crystal	case	functional	remark	result
Sn-O scission by HF(aq) in Sn(CH3)(OH)2-OSn(OH)2CH3 (Sn-oxo resist cluster model)	with 3 extra explicit water molecules and 1 M etchant, route where the new group first attaches to the metal	r2SCAN-D4/SMD//B3LYP-D4	this method missed its lab check; the change with temperature is unreliable; the metal has fewer neighbors than in many solids, so may react far more easily than its film; the metal may hold too few waters; ωB97M-V's barriers on metals are below measured ones; forms with a further bridge, which can be much lower, were left out	log10 of the Eyring rate constant per bond (s⁻¹) at 80 °C and 1 M etchant 6.0
aqueous-phase Si–Br scission of SiH3-Br by the OH⁻ ion	1 M etchant, +3 explicit H2O, direct reaction, no adduct formed	DLPNO-CCSD(T)/CBS//B3LYP-D4 plus ωB97M-V/SMD solvation	this method missed its lab check; the change with temperature is unreliable; rough, as its top isn't a saddle	log10 of the Eyring rate constant per bond (s⁻¹) at 80 °C and 1 M etchant 7.0
wet-etch step in which HF in water breaks the In-P bond of the InP cluster model InCl2(H2O)-PH2	with 3 extra explicit water molecules and 1 M etchant, route where the new group first attaches to the metal	ωB97M-V/C-PCM//B3LYP-D4	this method missed its lab check; the change with temperature is unreliable; the metal has fewer neighbors than in many solids, so may react far more easily than its film; the metal may hold too few waters; ωB97M-V's barriers on metals are below measured ones	log10 of the Eyring rate constant per bond (s⁻¹) at 80 °C and 1 M etchant 1.6
Nb–N hydrolysis step in wet etching of surface-oxidized niobium nitride by pure water (NbO(OH)2-NHNbO(OH)2 cluster)	hydrolyzed in pure water, 3 more waters included explicitly	r2SCAN-D4/SMD//B3LYP-D4	this method missed its lab check; the change with temperature is unreliable; the metal has fewer neighbors than in many solids, so may react far more easily than its film; the metal may hold too few waters; ωB97M-V's barriers on metals are below measured ones; forms with a further bridge, which can be much lower, were left out	lg(k/s⁻¹) per bond from Eyring theory in pure H2O at 80 °C 9.2; lg(k/s⁻¹) per bond from Eyring theory in pure H2O at 160 °C 10.0
aqueous cleavage of the Si-O bond of SiF2-O in the ring SiF2O(SiH2O)4 (a cluster model of SiO2) by H3PO4	extra explicit waters: 3, etchant: 1 M, mechanism: associative	r2SCAN-D4/SMD//B3LYP-D4	this method missed its lab check; the change with temperature is unreliable	log10 of the Eyring rate constant per bond (s⁻¹) at 80 °C and 1 M etchant 4.2; log10 of the Eyring rate constant per bond (s⁻¹) at 160 °C and 1 M etchant 3.7
the aqueous cleavage of the Ga-As bond of Ga(OH)2(H2O)-AsH2 (a cluster model of GaAs) by H3PO4	6 further explicit waters, etchant at 1 mol/L, a path on which the metal first binds the new group	LC-ωPBE-D3(BJ)/SMD//B3LYP-D4	this method missed its lab check; the change with temperature is unreliable; the metal has fewer neighbors than in many solids, so may react far more easily than its film; the metal may hold too few waters; ωB97M-V's barriers on metals are below measured ones	log10 of the Eyring rate constant per bond (s⁻¹) at 80 °C and 1 M etchant 2.7; log10 of the Eyring rate constant per bond (s⁻¹) at 160 °C and 1 M etchant 4.5
aqueous Si-O scission with F⁻ as the etching species (Si(OH)F2-OSiH3 cluster for SiO2)	extra explicit waters: 6, etchant: 1 M, mechanism: associative	r2SCAN-D4/SMD//B3LYP-D4	this method missed its lab check; the change with temperature is unreliable	log10 of the Eyring rate constant per bond (s⁻¹) at 80 °C and 1 M etchant 6.5
the aqueous cleavage of the Si-O bond of Si(OH)3-OHf(OH)3 (a cluster model of a silicate of Hf) by water	3 further explicit waters, in pure water, associative path	ωB97M-V/C-PCM//B3LYP-D4	this method missed its lab check; the change with temperature is unreliable; the metal has fewer neighbors than in many solids, so may react far more easily than its film; the metal may hold too few waters; forms with a further bridge, which can be much lower, were left out	lg(k/s⁻¹) per bond from Eyring theory in pure H2O at 80 °C 0.8; lg(k/s⁻¹) per bond from Eyring theory in pure H2O at 160 °C 2.8
Si–O bond cleavage in the silicon oxynitride cluster model SiF3-OSi(NH2)3 by OH⁻ in aqueous solution	extra explicit waters: 3, etchant: 1 M, mechanism: associative	r2SCAN-D4/SMD//B3LYP-D4	this method missed its lab check; the change with temperature is unreliable	log10 of the Eyring rate constant per bond (s⁻¹) at 80 °C and 1 M etchant 5.0
reaction of PO(OH)2-OPO(OH)2 (phosphosilicate glass model cluster) with liquid water to break the P–O bond	extra explicit H2O: 3, medium: pure water, mechanism: direct with no adduct	PBE0-D3(BJ)/SMD//B3LYP-D4	this method missed its lab check; the change with temperature is unreliable	lg(k/s⁻¹) per bond from Eyring theory in pure H2O at 80 °C -3.2; lg(k/s⁻¹) per bond from Eyring theory in pure H2O at 160 °C -0.2
the aqueous cleavage of the Si-O bond of Si-OH at a corner of the cage Si4O6, whose other corners bear H (a cluster model of SiO2) by HF with H3O⁺	3 further explicit waters, etchant at 1 mol/L, its parts already together, associative path	LC-ωPBE-D3(BJ)/SMD//B3LYP-D4	this method missed its lab check; the change with temperature is unreliable	log₁₀(k_TST/s⁻¹) per bond (80 °C, [preassociated etchant] = 1 M) 3.5
aqueous cleavage of the Si-Sb bond of SiH2(OH)-SbH2 (a cluster model of antimony-doped silicon) by HF2⁻	extra explicit waters: 3, etchant: 1 M, mechanism: associative	LC-ωPBE-D3(BJ)/SMD//B3LYP-D4	this method missed its lab check; the change with temperature is unreliable; the vibrations don't confirm a saddle	log10 of the Eyring rate constant per bond (s⁻¹) at 80 °C and 1 M etchant 4.1
HF attack on SiF3-CH2SiH3 (a cluster representing SiC or SiCO) in water leading to Si–C cleavage	extra explicit waters: 3, etchant: 1 M, mechanism: associative	ωB97M-V/C-PCM//B3LYP-D4	this method missed its lab check; the change with temperature is unreliable	log10 of the Eyring rate constant per bond (s⁻¹) at 80 °C and 1 M etchant -10.4
Si-H bond oxidation by aqueous HO2⁻ (SiGe cluster model Si(GeH3)(SiH3)(OH)-H)	explicit solvation by 3 extra waters, 1 molar etchant, oxidation in more than one elementary step	PBE0-D3(BJ)/SMD//B3LYP-D4	this method missed its lab check; the change with temperature is unreliable	log10 of the Eyring rate constant per bond (s⁻¹) at 80 °C and 1 M etchant 4.5
aqueous cleavage of the Si-O bond of Si(OH)3-OAl(OH)3⁻ (a cluster model of a silicate of Al) by F⁻	extra explicit waters: 3, etchant: 1 M, mechanism: associative	ωB97M-V/C-PCM//B3LYP-D4	this method missed its lab check; the change with temperature is unreliable; continuum solvation is poor at so high a charge; the metal has fewer neighbors than in many solids, so may react far more easily than its film; the metal may hold too few waters; forms with a further bridge, which can be much lower, were left out	log10 of the Eyring rate constant per bond (s⁻¹) at 80 °C and 1 M etchant -2.5
the aqueous cleavage of the Hf-O bond of Hf(OH)3-OTi(OH)3 (a cluster model of doped or mixed HfO2) by HF2⁻	3 further explicit waters, etchant at 1 mol/L, a path on which the metal first binds the new group	PBE0-D3(BJ)/SMD//B3LYP-D4	this method missed its lab check; the change with temperature is unreliable; another path, with a much lower barrier, may be taken instead; the metal has fewer neighbors than in many solids, so may react far more easily than its film; the metal may hold too few waters; ωB97M-V's barriers on metals are below measured ones; forms with a further bridge, which can be much lower, were left out	log10 of the Eyring rate constant per bond (s⁻¹) at 80 °C and 1 M etchant 3.4